Simulation summary

compound  case  theory  remark  C_Q(⁶⁷Zn) [MHz]  quadrupolar asymmetry parameter ηQ
low-density a-InGaZnO₄ (ρ = 5.53 g/cm³)  Zn atom (bonded to 4 O; 2.45 Å from the defect) at an O vacancy holding two H (charge +2; as one H on metal and a hydroxyl; the missing O was bonded to 2 In and 1 Zn; nearest metals In at 2.1 Å, In at 2.1 Å, Zn at 2.6 Å, Zn at 3.6 Å and Zn at 3.6 Å)  r²SCAN  such values missed their lab check; a learned potential made the glass; the sign means little, as η is near 1  -20.4  0.94